Calculated properties

Calculations on solute Pd atoms in Ni3Si [Pm-3m, #221] (rich limits set by the pure elements or spontaneous vacancies, ignoring other compounds) with RPBE on r2SCAN geometries (remark: the same calculation in r2SCAN missed its lab check; this route is in doubt) yield an activation energy for Ni-vacancy-mediated diffusion at equilibrium under Ni-rich conditions, referenced to the most stable site of 2.30 eV and an equilibrium E_a for Ni-vacancy-assisted diffusion from the ground-state site, Si-rich of 1.73 eV.
Calculations on solute Fe atoms in Ni2Si [Pnma, #62] (rich limits set by the pure elements or spontaneous vacancies, ignoring other compounds) with DFT (r2SCAN) (remark: this method missed its lab check) yield an activation energy for Ni-vacancy-mediated diffusion at equilibrium under Ni-rich conditions, referenced to the most stable site of 3.05 eV and an equilibrium E_a for Ni-vacancy-assisted diffusion from the ground-state site, Si-rich of 1.62 eV.
Calculations on solute Hf atoms in Al3Ni2 [P-3m1, #164] (rich limits set by the pure elements or spontaneous vacancies, ignoring other compounds) with optB86b-vdW on r2SCAN geometries (remark: the same calculation in r2SCAN missed its lab check; may not be converged with the cell's size; this route is in doubt) yield an activation energy for Ni-vacancy-mediated diffusion at equilibrium under Ni-rich conditions, referenced to the most stable site of 6.46 eV and an equilibrium E_a for Ni-vacancy-assisted diffusion from the ground-state site, Al-rich of 2.35 eV.
With DFT (r2SCAN), we obtain for solute Y atoms in AlNi [Pm-3m, #221] (rich limits set by the pure elements or spontaneous vacancies, ignoring other compounds) (remark: this method missed its lab check; may not be converged with the cell's size; this route is in doubt) an activation energy for Ni-vacancy-mediated diffusion at equilibrium under Ni-rich conditions, referenced to the most stable site of 6.36 eV and an equilibrium E_a for Ni-vacancy-assisted diffusion from the ground-state site, Al-rich of 3.18 eV.